Al-substituted 3C-SiC (F-43m) at a doping level of 1.8×10²¹ atoms/cm³ (3.7% of Si lattice positions), periodically doped with neutral impurities, r2SCAN cell parameters from before doping, excluding SOC; LAK on r2SCAN geometries (remark: not checked against measurements); rigid-band Fermi energy measured downward from the valence band edge of the dopant-free host at matched hole density: 0.184 eV; rigid-band density of states at the Fermi level of the undoped host at the same hole concentration: 1.4e+22 per eV per cm³
GaN (P63mc) with Mg on 2.08% of the Ga sites (9.2×10²⁰ cm⁻³), periodic array of neutral dopants, at the undoped r2SCAN lattice, no spin-orbit coupling; LAK on r2SCAN geometries (remark: not checked against measurements); E_VBM − E_F of the pure host at equal hole concentration with a homogeneous compensating background charge: 0.133 eV
phosphorus-doped 2H-WSe2 (P63/mmc) at a doping level of 5.0×10²⁰ atoms/cm³ (1.56% Se-site substitution), bulk layered material, ordered neutral dopants, lattice constants fixed at pristine r2SCAN+rVV10 values, SOC neglected; LAK on r2SCAN+rVV10 geometries (remark: not checked against measurements; the sampled k-points may miss some valleys); E_VBM − E_F of the pure host at equal hole concentration with a homogeneous compensating background charge: 0.265 eV
2H-phase WS2 (P63/mmc) with 4.17% V-for-W substitution (dopant concentration 7.7×10²⁰ cm⁻³), bulk layered material, ordered neutral dopants, lattice constants fixed at pristine r2SCAN+rVV10 values, SOC neglected; r2SCAN on r2SCAN+rVV10 geometries (remark: not checked against measurements); E_VBM − E_F of the pure host at equal hole concentration with a homogeneous compensating background charge: 0.423 eV
SiGe:Tl (F-43m, [Tl] = 1.5×10²¹ cm⁻³, 6.25% of the Si sublattice), non-SOC calculation, ordered alloy host at its undoped r2SCAN lattice constants, periodic neutral impurity array; TASK on r2SCAN geometries (remark: not checked against measurements); valence band maximum relative to the Fermi level: 0.431 eV; Fermi level position below the conduction band minimum: 1.293 eV
cadmium-doped InAs (F-43m) with a dopant concentration of 6.6×10²⁰ atoms/cm³ (3.7% of the indium replaced), periodically repeated neutral impurity, at the pure host's r2SCAN+rVV10 lattice constants, SOC not included; r²SCAN (remark: not checked against measurements); rigid-band Fermi energy measured downward from the valence band edge of the dopant-free host at matched hole density: 0.203 eV; rigid-band density of states at the Fermi level of the undoped host at the same hole concentration: 5e+21 per eV per cm³
2H-WS2 (P63/mmc) with As on 1.56% of the S sites (5.7×10²⁰ cm⁻³), bulk layered crystal, periodic array of neutral dopants, at the undoped r2SCAN+rVV10 lattice, no spin-orbit coupling; HSE06 on r2SCAN+rVV10 geometries (remark: not checked against measurements); rigid-band Fermi energy measured downward from the valence band edge of the dopant-free host at matched hole density: 0.382 eV; rigid-band density of states at the Fermi level of the undoped host at the same hole concentration: 2.5e+21 per eV per cm³
2H-WSe2 (P63/mmc) with As on 1.56% of the Se sites (5.0×10²⁰ cm⁻³), bulk layered crystal, periodic array of neutral dopants, at the undoped r2SCAN+rVV10 lattice, no spin-orbit coupling; r2SCAN on r2SCAN+rVV10 geometries (remark: not checked against measurements); rigid-band Fermi energy measured downward from the valence band edge of the dopant-free host at matched hole density: 0.258 eV; rigid-band density of states at the Fermi level of the undoped host at the same hole concentration: 4.2e+21 per eV per cm³
beryllium-doped GaAs (F-43m) with a dopant concentration of 6.9×10²⁰ atoms/cm³ (3.12% of the gallium replaced), periodically doped with neutral impurities, r2SCAN cell parameters from before doping, excluding SOC; HSE06 on r2SCAN geometries (remark: not checked against measurements); valence band maximum relative to the Fermi level: 0.229 eV; Fermi level position below the conduction band minimum: 1.535 eV
InAs (F-43m) with Si on 6.25% of the As sites (1.1×10²¹ cm⁻³), periodic array of neutral dopants, at the undoped r2SCAN+rVV10 lattice, no spin-orbit coupling; LAK on r2SCAN geometries (remark: not checked against measurements); valence band maximum relative to the Fermi level: 0.246 eV; Fermi level position below the conduction band minimum: 0.855 eV
Al-substituted Si3Ge (P-4m2, 12.5% of the Ge sublattice, dopant concentration 1.5×10²¹ cm⁻³), non-SOC calculation, ordered alloy host at its undoped r2SCAN lattice constants, periodic neutral impurity array; r²SCAN (remark: not checked against measurements); E_VBM − E_F of the pure host at equal hole concentration with a homogeneous compensating background charge: 0.428 eV
niobium-doped 2H-WS2 (P63/mmc) at a doping level of 7.7×10²⁰ atoms/cm³ (4.17% W-site substitution), bulk layered material, ordered neutral dopants, lattice constants fixed at pristine r2SCAN+rVV10 values, SOC neglected; TASK on r2SCAN+rVV10 geometries (remark: not checked against measurements); rigid-band Fermi energy measured downward from the valence band edge of the dopant-free host at matched hole density: 0.441 eV; rigid-band density of states at the Fermi level of the undoped host at the same hole concentration: 3e+21 per eV per cm³